With r2SCAN, we obtain for Rb2Ga2Br5Cl (space group P1) an electron effective mass m* of 0.77 m_0.